DFT results

At the PBEsol on rescaled r2SCAN geometries level, P in an interstitial position in AlCTi₂ in No. 194 (at 1 bar P2, assuming no compound formation) (remark: not checked against measurements; beyond the dilute limit, so only a formal value) shows a base-10 logarithm of the solid solubility of phosphorus at 100 °C in atoms per matrix atom of 17.1, a base-10 logarithm of the solid solubility of phosphorus at 400 °C in atoms per matrix atom of 7.3 and a base-10 logarithm of the solid solubility of phosphorus at 800 °C in atoms per matrix atom of 2.9. At the RPBE on rescaled r2SCAN geometries level, P in an interstitial position in tantalum disilicide in No. 180 (at 1 bar P2, assuming no compound formation) (remark: not checked against measurements) shows a base-10 logarithm of the solid solubility of phosphorus at 100 °C in atoms per matrix atom of -51.3, a base-10 logarithm of the solid solubility of phosphorus at 400 °C in atoms per matrix atom of -30.8 and a base-10 logarithm of the solid solubility of phosphorus at 800 °C in atoms per matrix atom of -21.3. At the RPBE on rescaled r2SCAN geometries level, P in an interstitial position in moly disilicide in No. 139 (at 1 bar P2, assuming no compound formation) (remark: not checked against measurements) shows a base-10 logarithm of the solid solubility of phosphorus at 100 °C in atoms per matrix atom of -68.9, a base-10 logarithm of the solid solubility of phosphorus at 400 °C in atoms per matrix atom of -40.2 and a base-10 logarithm of the solid solubility of phosphorus at 800 °C in atoms per matrix atom of -26.8.